Computed values

SnSb2Te4 in R-3m, #166 / LDA / formation energy from the elements -0.18 eV per atom; vs measured: formation enthalpy -143.6 kJ/mol, or -0.2126 eV/atom (298 K, EMF measurements)
NiAs-type MoN in P6_3/mmc, #194 / LAK / electronic density of states near the Fermi level (within about 0.2 eV) 0.453 states/eV per atom / avg. Fermi velocity v_F 7.140 10⁵ m/s